DFT results

Ga2MoO6 [Pbcn] / r²SCAN / average volume per atom 11 A^3/atom
Ti4O3N2 [Pmmm] / r²SCAN / average volume per atom 10 A^3/atom
ordered Sn0.5Si0.5O2 [Pbcn] / r²SCAN / average volume per atom 10 A^3/atom
Mn2Ni3Ga [C2/m] / OFR2 / average volume per atom 12 A^3/atom
Sr4O3 [P4/nmm] / r²SCAN / average volume per atom 22 A^3/atom
PdAuIn2 [Fm-3m] / r2SCAN+rVV10 / average volume per atom 18 A^3/atom
Ga3O2N [Cmce] / r²SCAN / average volume per atom 13 A^3/atom
GeN2 [I-4m2] / r²SCAN / average volume per atom 11 A^3/atom
IrSiO4 [P21] / r²SCAN / average volume per atom 11 A^3/atom
TlGeSe3 [Cc] / r²SCAN / average volume per atom 31 A^3/atom
HgNiSe2 [P3], no spin / r2SCAN+rVV10 / average volume per atom 22 A^3/atom
Cu2AgP2 [P21/c] / r2SCAN+rVV10 / average volume per atom 15 A^3/atom
ScGa2N3 [Pmn21] / r²SCAN / average volume per atom 12 A^3/atom
CuCoAuSe3 [C2/m] / r2SCAN+rVV10 / average volume per atom 20 A^3/atom
TiV5Ga2 [Pmmm] / r²SCAN / average volume per atom 14 A^3/atom
CaMg15Si8 [F-43m] / r²SCAN / average volume per atom 22 A^3/atom